Computed values

calcium magnesium molybdenum nitride Ca2MgMoN4 (Pmn21), electrons | r²SCAN with spin–orbit coupling | 600 K Seebeck coefficient when doped to 1e+18 carriers per cubic centimeter -719 μV K⁻¹ | 600 K Seebeck coefficient when doped to 1e+19 carriers per cubic centimeter -520 μV K⁻¹ | 600 K Seebeck coefficient when doped to 1e+20 carriers per cubic centimeter -323 μV K⁻¹ | 600 K Seebeck coefficient when doped to 1e+21 carriers per cubic centimeter -136 μV K⁻¹
strontium hydride bromide (P4/nmm), electrons | r²SCAN with spin–orbit coupling | 600 K Seebeck coefficient when doped to 1e+18 carriers per cubic centimeter -508 μV K⁻¹ | 600 K Seebeck coefficient when doped to 1e+19 carriers per cubic centimeter -312 μV K⁻¹ | 600 K Seebeck coefficient when doped to 1e+20 carriers per cubic centimeter -136 μV K⁻¹
zinc silicate-III (Pnma), holes | r²SCAN with spin–orbit coupling | 600 K Seebeck coefficient when doped to 1e+18 carriers per cubic centimeter 749 μV K⁻¹ | 600 K Seebeck coefficient when doped to 1e+19 carriers per cubic centimeter 551 μV K⁻¹ | 600 K Seebeck coefficient when doped to 1e+20 carriers per cubic centimeter 357 μV K⁻¹ | 600 K Seebeck coefficient when doped to 1e+21 carriers per cubic centimeter 181 μV K⁻¹
sulvanite-type Cu3TaS4 (P-43m), electrons | HSE06 with spin–orbit coupling | 600 K Seebeck coefficient when doped to 1e+18 carriers per cubic centimeter -717 μV K⁻¹ | 600 K Seebeck coefficient when doped to 1e+19 carriers per cubic centimeter -519 μV K⁻¹ | 600 K Seebeck coefficient when doped to 1e+20 carriers per cubic centimeter -322 μV K⁻¹ | 600 K Seebeck coefficient when doped to 1e+21 carriers per cubic centimeter -133 μV K⁻¹